Simulation summary

SnHgAg2S3Te in Cm by SG4 => formation energy per atom -0.15 eV/atom
Ga10Ru4CaSr in C2/m by r2SCAN (remark: doubtful: the cell and its end members may not have kept one structure) => energy of mixing ΔE_mix (reference states: SrRu2Ga5 and CaRu2Ga5, both in space group Immm) -7.581 meV atom⁻¹
AlIn3Sb4(100) in C2/m, film 7.0 angstroms in thickness by HSE06 (remark: doubtful: it includes the strain energy of another functional's geometry) => surface energy 0.48 J/m²
Sc2TiNbGe2 in P-4m2, (001) surface, 14.6 Å film by PBEsol => surface energy 1.06 J/m²
chalcopyrite-type ZnGeP2, substitutional Ag on the Zn site (Ag_{Zn}), site fraction 1/10 by optB88-vdW (remark: doubtful: it includes the strain energy of another functional's geometry) => energy of substitution 1.50 eV
TiTaO4 in P21/c, (001) surface, 10.1 Å film by HSE06 => largest single-site spin moment (m_max) 0.721 Bohr magnetons
3C-SiC in F-43m by GW (G0W0 from r²SCAN) => theoretical widest gap in the density of states around EF 2.300 eV, theoretical HOMO-LUMO energy gap ΔEHL 2.300 eV; vs experiment: band gap 2.2 eV (3C, 298 K)
Li3Ba2NbN4 in C2/c, (001) surface, 4.8 Å film by HSE06 => E_vac − E_VBM 2.83 eV
LiFrPo in P4/nmm, neutral interstitial Cu atom (Cu_{i}), 24-atom cell, chemical potentials of the pure elements by HSE06 (remark: doubtful: it includes the strain energy of another functional's geometry) => formation energy E_f 2.97 eV
BiAgCs2I4Br2 in I4/mmm by PBEsol+D3 => theoretical electronic band gap 0.81 eV
Li2BaMg2Si2 in R-3m, (10-10) surface, 6.5 Å film by LDA => N(E) within ~0.2 eV of EF 0.391 states/eV per atom
Pt4RhV5(110) in P4/mmm, film 3.8 angstroms in thickness by HSE06 => theoretical electronic band gap 0.00 eV
Ga4Pt6La in P-6m2, substitutional Li on the Ga site (Li_{Ga}) (9-fold site), site fraction 1/12 by PBEsol => N(E) within ~0.4 eV of EF 0.394 states/eV per atom
ZnAuHf4N2(11-20) in P-6m2, film 4.8 angstroms in thickness by r2SCAN => vacuum work function 3.64 eV
CoGa2Al6 in Immm, (001) surface, 12.4 Å film by MACE-MPA-0 (machine-learned potential) => surface energy 0.82 J/m²
AlMoWTi(110) in F-43m, film 6.6 angstroms in thickness by r²SCAN+SOC => surface energy 2.37 J/m²
paratellurite (TeO2), substitutional Sc on the Te site (Sc_{Te}), site fraction 1/16 by r2SCAN => total spin magnetic moment of the cell 1 Bohr magnetons, largest single-site spin moment (m_max) 0.091 Bohr magnetons
ZnSiO3 in Ibam, As substituting for Zn, 1 in 8 by PBEsol => total spin magnetic moment of the cell 1 Bohr magnetons, largest single-site spin moment (m_max) 0.292 Bohr magnetons
Ir2Rh2Zn2AlIn in P-42m by PBEsol => transverse sound velocity vt of the polycrystalline aggregate 2.746 km/s, Debye temperature ΘD from the average sound velocity 378.5 K
Hg2Ag4SeSI4 in Cm by PET-OMat-S (machine-learned potential) => formation energy per atom -0.32 eV/atom
V2NbHfC4 in R3m by r2SCAN => formation energy per atom -0.68 eV/atom
Cu2PSe4(101) in I-42m, film 14.5 angstroms in thickness by HISS => theoretical electronic band gap 0.00 eV
Ag3CuCa4Te4F4 in I-42m by PBEsol+D3 (remark: doubtful: it includes the strain energy of another functional's geometry) => energy of mixing ΔE_mix (reference states: CaCuTeF and CaAgTeF, both in space group P4/nmm) -1.987 meV atom⁻¹
ZnIr3(100) in I4/mmm, film 3.8 angstroms in thickness by r2SCAN => surface energy 2.36 J/m²